Calculated properties

PW91 run on indium gallium nitride (InGaN2) in No. 123 (remark: doubtful: it includes the strain energy of another functional's geometry) finished: energy of mixing from GaN and InN in the Fm-3m structure = 104.4 meV/atom